When Li2VIO7 (space group P-1) is calculated with r²SCAN+U, the volumetric mass density is 4.07 g/cm3 and the signed distance to the hull of all other phases (positive above) is 39 meV per atom.

When SrAg2SiS4 (space group I-42m) is calculated with r2SCAN meta-GGA, the r2SCAN electronic dielectric constant is 5.81.

We ran r2SCAN meta-GGA on RhPdCd2H2 (space group P4/mmm) and found that its atomic volume is 12 Å³/atom.

When ordered Hf0.5Zr0.5C (space group P4/mmm) is calculated with r2SCAN meta-GGA, the E_form is -1.0 eV per atom.